Computed values

Crystal  Case  Theory  Remark  ΔE_HOMO relative to the polar Pca2_1 film, aligned at the anions [eV]  CBM relative to the polar Pca21 film's CBM, anion-aligned [eV]
antipolar orthorhombic Pbca Hf0.5Zr0.5O2  film constrained in plane to the (101) net of the polar phase, biaxially strained by -1%, own lowest-energy orientation, alloy modeled by one Hf16Zr16O64 SQS  HSE06 on r²SCAN+rVV10 geometries  not checked against measurements  -0.12  -0.17
monoclinic (P21/c) ZrO2 with Ti on 12.5% of the cation sites  clamped to the polar phase's (001) plane at 0% biaxial strain, in its own lowest orientation, one quasi-random Zr28Ti4O64 cell  HSE06 on r²SCAN+rVV10 geometries  not checked against measurements  -0.07  0.02
barium-doped tetragonal Hf0.5Zr0.5O2 (space group P42/nmc) with Ba on 3.12% of its cation sites and compensating vacancies on 1.56% of its O sites  film constrained in plane to the (111) net of the polar phase, biaxially strained by +1%, own lowest-energy orientation, alloy modeled by one Zr16Hf15BaO63 SQS  HSE06 on r²SCAN+rVV10 geometries  not checked against measurements; the tetragonal cell is distorted, and is tetragonal only on average  0.02  0.02